Simulation summary

We ran OFR2 on trigonal Ni<sub>2</sub>Co<sub>5</sub>Mn<sub>3</sub> (space group P3m1) (remark: doubtful) and found that its DOS near E<sub>F</sub> (about ±0.2 eV) is 1.219 states/eV per atom, its spin polarisation in the vicinity of the Fermi level is -10.39 % and its maximum local spin moment is 1.693 Bohr magnetons.